compound; space group; system; theory; mean distance to the closest neighbouring atom [angstrom]; film thickness measured between the outermost atomic centers [angstrom]; shortest interatomic distance d_min [angstrom]
CdHgZnSe3 (010) surface; Cm; 6.3 Å thick; HSE06 hybrid DFT; 2.496; 4.663; 2.393